DFT results

At the r2SCAN + spin-orbit coupling + Boltzmann transport with a constant mean free path level, La<sub>3</sub>Cd<sub>2</sub>As<sub>6</sub> (No. 12) (r2SCAN-relaxed structure, b < c < a) (remark: the same calculation in r2SCAN missed its lab check; the mean Hall coefficient's sign depends on the scattering that is assumed; so anisotropic that a polycrystal's value can lie far from the mean; numerically unsure, as it hardly conducts in one direction) shows an ordinary weak-field Hall coefficient at 295 K (negative if electron-like) (averaged over directions) of -22.6 ×10⁻¹⁰ m³/C.